Crystal & Theory & Remark & Energy penalty for substitutional occupancy by Al relative to its most stable state there [eV] & Energy of substitutional Al paired with an Cu-site vacancy, relative to the lowest-energy Al state there [eV] & ΔE of the Al interstitial or interstitialcy vs. the most stable Al configuration there [eV] \\
\hline
Al diffusion along the Σ13 (320)[001] symmetric tilt grain boundary in fcc Cu & RPBE & the same calculation in r2SCAN missed its lab check & 0.00 & 0.19 & 0.26 \\